Simulation summary

r2SCAN-L predicts that In substituting for Ge (4-fold site) in Sc2Ni4GaGe3 (P-4m2) (1 in 12) has a density of states within about 0.4 eV of the Fermi energy of 0.647 states/eV per atom. HSE06 predicts that the (11-20) surface plane of Ga3AlN2P2 (R3m) (film thickness 8.8 Å) has a theoretical E_gap of 1.3 eV. TASK predicts that Ta4Nb3 (C2/m) has a density of states within about 0.4 eV of the Fermi energy of 1.234 states/eV per atom. HISS predicts that the (100) surface plane of Ba2TbNbO6 (I4/m) (film thickness 5.9 Å) has a theoretical E_gap of 4.9 eV. rSCAN gives In substituting for Pb in PbZn3S4 (P-43m) (1 in 4) a theoretical largest gap near E_F of 1.002 eV and a theoretical highest occupied to lowest unoccupied eigenvalue gap of 0.000 eV. LDA predicts that the (110) surface plane of Zr2Co3Si4 (Cmce) (film thickness 9.6 Å) (remark: doubtful: it includes the strain energy of another functional's geometry) has an E_surf of 2.6 J m⁻². r2SCAN gives WNi14Ga (P4/mmm) a cell length a of 4.998 angstrom and a c lattice constant of 7.005 angstrom. r2SCAN gives the point defect V_N^{×} (site 7 of 7) in Zr3Nb4N7 (Cm) (supercell of 42 atoms) a density of states within about 0.4 eV of the Fermi energy of 0.306 states/eV per atom. PBEsol predicts that a (11-20)-oriented film of K2CuCoH6 (approximately 11 Å thick, indexed in the ordered unit cell, with Cl on the outermost H sites) has an electron affinity of 4.7 eV. EAM (force field) gives CuAgAl12 (C2/m) a Voigt–Reuss–Hill shear modulus of 30.38 GPa, an aggregate Young's modulus Y (VRH) of 81.54 GPa, a highest Gamma-point phonon wavenumber of the calculated cell of 307.5 cm-1, a mixing energy relative to AgAl6 and CuAl6 in the R-3m structure of 0.380 meV atom⁻¹, a Hill-averaged Poisson ratio of 0.342 and a longitudinal acoustic velocity (polycrystalline average) of 5.928 km/s. HSE06 gives GaAl2Sb3 (P2) a theoretical largest gap near E_F of 1.298 eV and a theoretical highest occupied to lowest unoccupied eigenvalue gap of 1.298 eV. r2SCAN predicts that the (10-10) surface of Y3ZnGa2 (P-3m1) (12.9 Å film) has a theoretical E_gap of 0.0 eV. rVV10 gives the point defect Li_Mn^{×} in LiZrMn2Se6 (P-3m1) (pure-element reservoirs, 30-atom supercell) a formation enthalpy of -0.6 eV. HSE06 predicts that the point defect H_i^{×} in Ge3Si5 (P-4m2) (supercell of 32 atoms) (remark: doubtful) has a total magnetic moment per cell of 0.250 μ_B and a largest local magnetic moment (spin contribution) of 0.040 μ_B. r2SCAN predicts that Sr2Sn2ZnCdSb4 (Cm) has a Zn–neighbour distance averaged over the 4 closest atoms of 2.802 angstrom and a Cd–neighbour distance averaged over the 4 closest atoms of 2.912 angstrom. SOGGA gives BiSO (I4/mmm) a theoretical direct gap E_g,dir of 0.758 eV. PBEsol+D3 predicts that the (100) surface plane of Ga3NP2 (I-4m2) (film thickness 3.6 Å) has a VBM depth below vacuum of 5.0 eV. HSE06 predicts that K7RbPd4S4Se4 (P1) has a theoretical E_gap of 2.0 eV. HSEsol gives the (110) surface plane of MoPt3 (Pmmm) (film thickness 9.0 Å) a density of states within about 0.2 eV of the Fermi energy of 0.646 states/eV per atom. HSE06 gives the (110) surface plane of ScRhCoIn (F-43m) (film thickness 4.4 Å) a density of states within about 0.2 eV of the Fermi energy of 0.504 states/eV per atom. LDA predicts that CaMg2MnSe4 (Fmmm) has a theoretical largest gap near E_F of 0.821 eV and a theoretical highest occupied to lowest unoccupied eigenvalue gap of 0.821 eV. TM predicts that the point defect Ti_Ta in rock-salt tantalum monocarbide (substituted fraction x = 1/27) has a ΔE_sub of -0.9 eV. PET-OMat-S (machine-learned potential) gives NbVMoSi (Ama2) a compression modulus of 191 GPa. MACE-MPA-0+D3(BJ) (machine-learned potential) predicts that the point defect In_Mg^{×} in MgInBi (F-43m) (pure-element reservoirs, 24-atom supercell) has a formation enthalpy of 0.5 eV. r2SCAN+D4 gives a sheet of BiInSb2Se6 (Cm) (1 layer) a CBM effective mass of 0.17 m_e. HSE06 predicts that ScHf5N5 (P-1) has a density of states within about 0.4 eV of the Fermi energy of 0.263 states/eV per atom. LDA gives the (11-20) surface plane of BaAg2 (P6/mmm) (film thickness 14.4 Å) a workfunction of 3.3 eV. HSE06 gives the point defect V_N^{×} (next to 1 Ga and 3 Si) in Zn3Ga2Si3N8 (Cmm2) (supercell of 32 atoms) a theoretical highest occupied to lowest unoccupied eigenvalue gap of 0.000 eV. HSEsol predicts that the (010) surface of BaIn2Ga (Amm2) (10.1 Å film) (remark: doubtful) has a density of states within about 0.2 eV of the Fermi energy of 0.359 states/eV per atom. LDA gives Sc substituting for Bi (6-fold site) in laitakarite (Bi4Se3) (R-3m) (1 in 16) (remark: doubtful: it includes the strain energy of another functional's geometry) a ΔE_sub of -2.8 eV. r2SCAN+SOC gives the point defect V_C^{×} (site 3 of 8) in TaSiC2 (R3m) (pure-element reservoirs, 48-atom supercell) (remark: doubtful: it includes the strain energy of another functional's geometry) a formation enthalpy of 2.6 eV. MS-B86bl predicts that Ga3B2P3Sb2 (R3m) (remark: doubtful: it includes the strain energy of another functional's geometry) has an E_f of 0.0 eV per atom.